Calculated properties

- Co(CH3CH(CH3)NCHCNCH(CH3)CH3)(iPr-dad) adsorbed on Si-terminated CoSi2(111), iPr-dad: 1,4-diisopropyl-1,4-diazabutadiene: rev-vdW-DF2 (remark: close to its periodic image, so may depend on the cell's size) net charge of the adsorbed species by Bader analysis -2.42 e, adsorbate-induced work function change, one adsorbate per 1.49 nm² -1.70 eV, top harmonic vibrational frequency of the adsorbed species 3044 cm⁻¹
- SiCl2N(CH3)2* on TiSi2(131) (C54 phase, Si/Ti termination, cell with a < b < c): rev-vdW-DF2 (remark: some starts fell apart, so it may be short-lived) net charge of the adsorbed species by Bader analysis -0.70 e, adsorbate-induced work function change, one adsorbate per 1.11 nm² 0.01 eV, top harmonic vibrational frequency of the adsorbed species 3056 cm⁻¹
- PCl3 adsorbed on OH-terminated amorphous HfO2 (6.7 OH nm⁻²), coverage 0.84 per nm², intact: r2SCAN+rVV10 (remark: one small patch, and a learned potential made the glass) net charge of the adsorbed species by Bader partitioning -0.05 e, adsorption-induced change in vacuum level, ΔE_vac 0.24 eV
- acac adsorbed on Ru/Si-terminated CsCl-type RuSi(110), acac: acetylacetonate: rev-vdW-DF2 net charge of the adsorbed species by Bader analysis -0.98 e, adsorbate-induced work function change, one adsorbate per 0.97 nm² -1.05 eV, top harmonic vibrational frequency of the adsorbed species 3060 cm⁻¹
- H2S adsorbed on bare zinc-blende ZnS(110), coverage 0.82 per nm², intact: r2SCAN+rVV10 net charge of the adsorbed species by Bader partitioning 0.08 e, adsorption-induced change in vacuum level, ΔE_vac -0.25 eV
- SiFCH3 adsorbed on Si-terminated Mo3Si(110): rev-vdW-DF2 net charge of the adsorbed species by Bader analysis -0.02 e, adsorbate-induced work function change, one adsorbate per 1.35 nm² 0.01 eV, top harmonic vibrational frequency of the adsorbed species 3029 cm⁻¹
- CH adsorbed on the Ir(111) surface precovered with 15.5 × 10^14 Zn atoms/cm², 1.03 nm² cell: rev-vdW-DF2 net charge of the adsorbed species by Bader analysis -0.81 e, change in work function due to adsorption 0.03 eV, top harmonic vibrational frequency of the adsorbed species 3047 cm⁻¹
- CH3CCHCCH adsorbed on Si-terminated NiSi2(111): rev-vdW-DF2 net charge of the adsorbed species by Bader analysis -2.06 e, adsorbate-induced work function change, one adsorbate per 1.15 nm² -0.48 eV, top harmonic vibrational frequency of the adsorbed species 3006 cm⁻¹